Q: What does r2SCAN+U give for GeVF4 (space group Pmn2_1)?
A: The E_VBM − E_VBM(opposite spin) is 2.33 eV and the spin splitting between the conduction band edges is 0.22 eV.

Task: estimate the r2SCAN+rVV10 result for C13H12S2 (space group P2_12_12).
Answer: S-site V_zz -23.4 ×10²¹ V/m², quadrupole asymmetry parameter for sulfur 0.75, size of the S NMR quadrupolar coupling C_Q 39.3 MHz and highest zero-field quadrupole resonance frequency of the S nuclei 21.4 MHz

Task: estimate the r²SCAN result for ScAgGa (space group P-6m2).
Answer: stiffness coefficient c11 190 GPa, stiffness coefficient c12 66.7 GPa, stiffness coefficient c13 57.1 GPa, stiffness coefficient c33 118 GPa and stiffness coefficient c44 43.4 GPa

Q: What does r²SCAN give for the Mössbauer hyperfine parameters of 193Ir in SrCuIrO6 (space group C2)?
A: The δ_IS (Ir, rel. to Ir metal) is 1.66 mm/s.